First-principles data

| Formula | Case | Method | Crystal volume per cation-sublattice site [Å³] | (σxx + σyy)/2 with z along the plane normal, tensile positive [GPa] |
|---|---|---|---|---|
| cerium-doped Hf0.5Zr0.5O2 in the polar Pca2_1 phase, Ce on 12.5% of cation sites | clamped to the polar phase's (001) plane at +2% biaxial strain, in its own lowest orientation, one quasi-random Hf14Zr14Ce4O64 cell | r2SCAN+rVV10 | 35.26 | 5.8 |